Simulation summary

TiSi [Pnma], interstitial I, another low site, I takes a site of Si and pushes that atom out, I next to 7 Ti and 4 Si, host Si displaced off the lattice sites, 0.10 Å from the nearest ideal Si site by r²SCAN+rVV10 on rescaled r²SCAN geometries (remark: not checked against measurements; the lowest interstitial has a host atom off its site, which may take a high barrier to reach; the small cell strains the interstitial, raising its energy) => energy above the r2SCAN ground-state configuration (I coordinated by 7 Ti and 4 Si, host Si displaced from its lattice position, ZPE not included) 0.14 eV
clean Ge(100)-p(2×2) with buckled dimers, I atom (bonded to Ge of the surface) of reacted HI (split into I (on Ge) and H (on Ge)), surface concentration Γ = 0.78 nm⁻² by HSE06 ΔSCF on r²SCAN+rVV10 geometries (remark: its lab check passed, but had no case like this; other products may be lower) => EB(I 3d5/2) (adsorbate-free surface E_vac = 0, calibrated to one experimental line) 623.94 eV
reconstructed bare m-HfO2 (001), with O swapped for 2 F at 8.5 nm⁻², recoil ejection of HfF5 from the surface, outward-normal kick to the whole HfF5 group incl. shared ligands, 1 Hf-O, 1 Hf-F and 5 F-Hf bonds to the surface, Hf 1.57 Å below the highest atom, 1.06 nm² cell, 0 K, one trajectory, 9.425 eV recoil, departing fragment = kicked atoms plus ligands that stayed on them, minus any that broke away by r²SCAN molecular dynamics (remark: may be off, as the trajectory didn't conserve energy well) => sum of the atomic-sphere magnetic moments of the departing fragment at 23.04 fs 0.00 Bohr magnetons, sum of the atomic-sphere magnetic moments of the departing fragment at 47.04 fs 0.00 Bohr magnetons, sum of the atomic-sphere magnetic moments of the departing fragment at 77.04 fs 0.00 Bohr magnetons, sum of the atomic-sphere magnetic moments of the departing fragment at 112.64 fs 0.00 Bohr magnetons, sum of the atomic-sphere magnetic moments of the departing fragment at 169.64 fs 0.00 Bohr magnetons, sum of the atomic-sphere magnetic moments of the departing fragment at 253.64 fs 0.00 Bohr magnetons
amorphous indium gallium zinc oxide with an atomic ratio of In:Ga:Zn = 10:1:1, O atom (bonded to 3 In and 1 Zn at 2.00 to 2.28 Å), melt-quench model no. 7, without defects by r²SCAN with semicore states (remark: such values missed their lab check; a learned potential made the glass) => ¹⁷O quadrupolar coupling constant C_Q 2.39 MHz
aqueous cleavage of the Si-O bond of SiF-O at a corner of the cage Si4O6, whose other corners bear H (a cluster model of SiO2) by water (helped by H3PO4), extra explicit waters: 3, etchant: 1 M, mechanism: associative by PBE0-D3(BJ)/SMD//B3LYP-D4 (remark: this method missed its lab check) => ΔG‡ at 25 °C (maximum rise in G from the reactants or any prior minimum) 36.2 kJ/mol, base-10 logarithm of the per-bond Eyring rate in s⁻¹ at 25 °C and an etchant concentration of 1 mol L⁻¹ 6.5
corundum (Al2O3), (N_O + V_O) complex, N↑ − N↓ equivalent to 0 μB at q = +1 and 1 μB at q = 0 by HSE06 => configuration-coordinate difference ΔQ between the q = +1 and q = 0 equilibrium geometries 1.88 amu^½ Å, ΔR_max between charge states +1 and 0 0.20 Å
isolated Au adatom at a close-packed step edge of Nb(110) by RPBE (remark: the same calculation in r2SCAN+rVV10 missed its lab check on metal adatoms; the slab's magnetism may be an artefact) => adatom adsorption energy at the lower step edge, referenced to the isolated atom (negative if bound) -3.699 eV
HfZrO4 [Pc], N_O center, 2Hf+1Zr-coordinated O site (mean 2.11 Å), net spin polarization 1 μB in the +2 charge state and 0 μB in the +1 charge state, +2 state taken in its metastable configuration by HSE06 (remark: the host also self-traps holes; such barriers missed their lab check, and real ones can be far lower) => activation barrier for capture of a hole at charge +1, Marcus model 0.01 eV
amorphous InGaZnO4 quenched at 3 K/ps, O atom (bonded to 3 In and 1 Ga; 2.75 Å from the defect) at an O vacancy (charge +2; the missing O was bonded to 3 Ga; nearest metals Ga at 1.6 Å, Ga at 2.1 Å, Ga at 2.7 Å, Ga at 2.7 Å and In at 3.2 Å) by LAK on r²SCAN geometries (remark: such values missed their lab check; a learned potential made the glass; includes a lasting rearrangement of the glass) => ¹⁷O quadrupolar coupling constant C_Q 2.77 MHz
cubic W [Pm-3n], Mn_W center, most favorable crystallographically distinct site by optB86b-vdW on r²SCAN geometries => local magnetic moment on Mn 0.95 Bohr magnetons
SiH3N(CH3)2 adsorbed on Si-terminated C54-TiSi2(111) precovered with 5.9 I per nm², 1.36 nm² cell by RPBE//rev-vdW-DF2 (remark: the same calculation in rev-vdW-DF2 missed its lab check on clean surfaces; an adsorbed state may be short-lived; the layer has a lower arrangement that the search missed; it binds differently on the clean surface) => coverage-induced change in adsorption energy from the clean surface (positive if weaker) 0.44 eV
HfSiO4 on Si(001), Hf atom (bonded to 5 O at 1.93 to 2.77 Å and 1 Si at 2.79 Å; 1.6 Å from the defect's centre; 1.7 Å into the amorphous HfSiO4 from the interface) at an O vacancy (charge 0; 0.4 Å into the amorphous HfSiO4 from the interface) in a stack by HSE06 (remark: one small model of the interface) => q_Hf (IAO, ground state) 1.48 e